DFT results

According to r2SCAN+U, rhombohedral ScTiO3 (R-3, #148) has a calculated band gap of 1.42 eV. According to r2SCAN+U, Zn2Mn3O8 (P4332) has a calculated band gap of 1.76 eV. At the r2SCAN+rVV10 level, tetragonal La5YS8 (I-4, #82) shows a calculated band gap of 0.00 eV. According to r2SCAN meta-GGA, Hf3ZrBN3 (Pm-3m) has a calculated band gap of 0.00 eV. At the HSE06 hybrid DFT level, tetragonal SrSe2S (P-421m, #113) shows a calculated band gap of 1.99 eV. According to r2SCAN meta-GGA, orthorhombic TlAg7Cr8Zr8S32 (Fmm2, #42) has a calculated band gap of 0.31 eV. According to HSE06 hybrid DFT, tetragonal ZnIn2SiAs4 (I-42m, #121) has a calculated band gap of 1.17 eV. At the HSE06 hybrid DFT level, monoclinic NaCuO2 (C2/m, #12) shows a calculated band gap of 2.51 eV. At the HSE06 hybrid DFT level, RbBaPS4 (Pnma) shows a calculated band gap of 3.38 eV. At the HSE06 hybrid DFT level, orthorhombic CuGaSeS (I212121, #24) shows a calculated band gap of 1.74 eV. Experiment gives CuGaSeS (I-42d) an optical gap of 1.92 eV (absorption). At the G0W0 with spin-orbit coupling level, ilmenite NaSbO3 (R-3, #148) shows a calculated band gap of 5.72 eV. Experimentally, NaSbO3 (R-3) has a band gap of 3.6 eV (ilmenite). At the an optimally tuned hybrid with spin-orbit coupling level, tetragonal ZnGeTeO6 (P42nm, #102) shows a calculated band gap of 3.48 eV. According to r2SCAN meta-GGA, cubic LiZr15N16 (Im-3m, #229) (spin-restricted) has a calculated band gap of 0.00 eV. At the HSE06 hybrid DFT level, orthorhombic CaSn2O3 (Pnma, #62) shows a calculated band gap of 2.11 eV. At the PBE0 level, orthorhombic Sr7Mg16HgO24 (Fmm2, #42) shows a calculated band gap of 3.90 eV. At the HSE06 hybrid DFT level, cubic Ge32Se31S (Pm-3m, #221) shows a calculated band gap of 0.15 eV. At the HSE06 hybrid DFT level, hexagonal Ge2Sb2Te5 (P-3m1) shows a calculated band gap of 0.53 eV. In the lab, it shows an optical gap of 0.5 eV (hexagonal). According to r2SCAN meta-GGA, tetragonal ThSnN (P4/nmm, #129) has a calculated band gap of 0.00 eV. At the G0W0 with spin-orbit coupling level, monoclinic BaBS3 (P21/c, #14) shows a calculated band gap of 4.30 eV. At the HSE06 hybrid DFT level, orthorhombic Y2HfS5 (Pnma, #62) shows a calculated band gap of 2.03 eV. According to an optimally tuned hybrid with spin-orbit coupling, triclinic BaSrLaBiO6 (P-1, #2) has a calculated band gap of 4.00 eV. At the HSE06 hybrid DFT level, monoclinic Sr7Bi16TiO48 (C2/m, #12) shows a calculated band gap of 0.00 eV. According to HSE06 hybrid DFT, trigonal ordered CdSe0.8S0.2 (P3m1, #156) has a calculated band gap of 1.57 eV. According to HSE06 hybrid DFT, tetragonal Cd4Te2SeS (I-42m, #121) has a calculated band gap of 1.38 eV.